Calculated properties

[HISS] Pt5SSe4Te5 in P3m1: density of electronic states g(E) within roughly 0.4 eV on either side of the Fermi level = 0.261 states/eV per atom
[DD-RSH-CAM] MgCd3S2Se2 in Amm2, neutral S vacancy (next to 4 Cd), 32-atom cell: computed widest DOS gap near the Fermi level EF = 2.696 eV, computed gap between the highest occupied and lowest unoccupied levels = 2.696 eV
[r2SCAN+rVV10] ZnMnSiO5 in P-1 (remark: not the ground state): computed widest DOS gap near the Fermi level EF = 1.697 eV, computed gap between the highest occupied and lowest unoccupied levels = 1.697 eV
[r²SCAN] MgCd4O5(110) surface in I4/mmm, 9.3 Å slab: surface energy σ = 0.7 J/m2
[GGA-PBEsol] CrMn2Ga in P4/mmm (remark: doubtful): computed Eg = 0.0 eV
[r²SCAN] SrRuO3 in I4/mcm, Al substituting for Ru, 12.5% Al: unit-cell edge length a = 5.500 Å, unit cell dimension c = 7.904 Å, average distance from the impurity site to the 6 nearest atoms = 1.926 Å, ΔV/V (per-atom volumes) = -1.428 %
[GGA-PBEsol] La2InGa in Fm-3m: mean atomic volume = 28 Å3/atom
[HSE] Mg2Ag3In in Cmmm: computed Eg = 0.0 eV
[HSE] La2Rh5B4 in Fmmm: density of electronic states g(E) within roughly 0.4 eV on either side of the Fermi level = 0.255 states/eV per atom
[GGA-PBEsol] GaAlBi2 in I-42d: arithmetic mean of the Voigt and Reuss shear moduli = 21.28 GPa, Hill-averaged Young's modulus = 54.72 GPa, elastic modulus C11 = 62.36 GPa, elastic modulus C12 = 32.51 GPa, elastic modulus C13 = 32.75 GPa, elastic modulus C33 = 61.76 GPa
[GGA-PBEsol] SrPuO4(11-20) surface in R-3m, 5.8 Å slab: surface energy σ = 0.8 J/m2
[HSE] SrSn5Te6 in C2/m: computed Eg = 0.8 eV
[r²SCAN] Cs2RbScF6 in Fm-3m, (110) surface, 9.9 Å film: E_vac − E_VBM = 7.5 eV
[GGA-PBEsol] Ca2Pd4Ga3Sn in P-4m2, neutral gallium monovacancy (4-fold site), 30-site supercell, all Δμ = 0 relative to the elemental phases: energy of formation = 1.5 eV
[HISS] MoPtPd in Imm2, (010) surface, 9.8 Å film: density of electronic states g(E) within roughly 0.2 eV on either side of the Fermi level = 0.507 states/eV per atom
[r2SCAN+SOC] Nb2MoZn in P4/mmm, (110) surface, 9.2 Å film (remark: doubtful: it includes the strain energy of another functional's geometry): surface energy σ = 2.3 J/m2